DFT results

Calculations on the transition state of the gas-phase protolysis Ru(acac)3 + HI → Ru(acac)2I + Hacac (doublet path; Hacac: acetylacetone (enol), acac: acetylacetonate) with ωB97X-D3(BJ) yield a Ru-O distance (breaking bond) of 2.10 Å, a Ru-O Mayer bond order (breaking bond) of 0.55, a H-I distance (breaking bond) of 2.24 Å, a H-I Mayer bond order (breaking bond) of 0.24, a Ru-I distance (forming bond) of 3.33 Å and a Ru-I Mayer bond order (forming bond) of 0.36.